1. YCrFeCoC (space group Pmmm): r²SCAN (remark: doubtful: it includes the strain energy of another functional's geometry) heat of formation 0.1 eV/atom
2. Ir4Zn3In3 (space group P2/m): r²SCAN DOS within ~0.2 eV of EF 0.395 states/eV per atom, arithmetic mean of the Voigt and Reuss shear moduli 45.45 GPa, VRH-averaged elastic modulus E 124.1 GPa, Poisson's ratio from the Hill-averaged bulk and shear moduli 0.366, longitudinal wave velocity of the polycrystalline aggregate 4.169 km s⁻¹, shear sound speed (polycrystalline) 1.919 km s⁻¹
3. BaPbSc4O8 (space group Pm): SevenNet-l3i5 (machine-learned potential) B0 43 GPa
4. V2Cr3 (space group I4/mmm), -3% biaxial strain in the (001) plane: PBEsol computed bandgap 0.0 eV